DFT results

crystal; system; functional; remark; result
carbon–gallium neutral-atom pair in isolation; unrestricted formalism, lowest electronic state obtained; scalar-relativistic r2SCAN; -; "⟨S²⟩ at 0.125 Å 0.75; ⟨S²⟩ at 0.15 Å 0.75; ⟨S²⟩ at 0.2 Å 0.75; ⟨S²⟩ at 0.25 Å 0.75; ⟨S²⟩ at 0.3 Å 0.75; ⟨S²⟩ at 0.35 Å 0.75"
the gas-phase dissociative ionization e⁻ + ZnMe(SiCl3) → Zn(SiCl3) + CH3⁺ + 2 e⁻; -; B2GP-PLYP-D3(BJ)//ωB97X-D3(BJ); not checked against measurements; thermochemical threshold E_th(0 K) 12.74 eV
polar orthorhombic (Pca21) ZrO₂ with Gd on 6.25% of the cation sites and compensating vacancies on 1.56% of the O sites; (001)-oriented film at -2% biaxial strain, single Zr₃₀Gd₂O₆₃ special quasirandom structure, lowest unconstrained polarization-switching path found for 32 formula units; r2SCAN+rVV10; 4f levels left out; "cell volume per cation at the saddle point 33.45 Å3; calculated electronic band gap (at the transition state) 4.27 eV"
isolated Cu adatom on 1 ML pseudomorphic Co/Cu(111); -; PBEsol; the added element's arrangement is assumed; "shortest distance to an Co atom at the most stable adsorption site 2.34 Å; adsorption height at the most stable site, measured from the clean surface's topmost atom 1.77 Å; QTAIM (Bader) charge at the minimum-energy site 0.01 e; unsigned Hirshfeld spin moment of the adatom in its ground-state adsorption site 0.13 μB; E(hcp) − E(fcc) -0.014 eV"